Computed values

When CdSn4S5 (I4, tetragonal) is calculated with r2SCAN (remark: doubtful: this method may have relaxed the cell to another structure than the given one), the orientationally averaged effective hole mass (harmonic average) is 0.655 m0, the c11 is 68.86 GPa, the c12 is 13.69 GPa, the c13 is 3.82 GPa and the c33 is 66.82 GPa. We ran PBEsol on BaSO4 (I41/amd, tetragonal) (remark: doubtful) and found that its orientationally averaged effective hole mass (harmonic average) is 5.333 m0. We ran r2SCAN on CrCdInF6 (P312, trigonal) (remark: doubtful: two programs disagree under PBEsol) and found that its orientationally averaged effective hole mass (harmonic average) is 1.940 m0 and its largest local spin magnetic moment μ_spin is 2.561 μ_B. When Al6Si5 (R-3c, rhombohedral) is calculated with LDA, the orientationally averaged effective hole mass (harmonic average) is 0.340 m0.